compound & symmetry & theory & result \\
\hline
BiSbAsPO8 & Pm & DFT (PBEsol) & average distance from As to its 4 nearest neighbors 1.695 Å; average distance from P to its 4 nearest neighbors 1.556 Å \\
Ni3Pb2S2 & R-3m & DFT (PBE) & enthalpy of formation -0.33 eV atom⁻¹ \\